compound & system & functional & remark & C_Q(⁷¹Ga) [MHz] \\
\hline
amorphous InGaZnO4 (cooled at 270 K/ps) & Ga atom (bonded to 5 O; 3.14 Å from the defect) at interstitial H (charge +1; as a hydroxyl; nearest metals Ga at 2.4 Å, Zn at 2.6 Å, Ga at 2.6 Å, In at 2.7 Å and In at 2.7 Å) & HSE06 on r2SCAN geometries & such values missed their lab check; a learned potential made the glass & 17.1 \\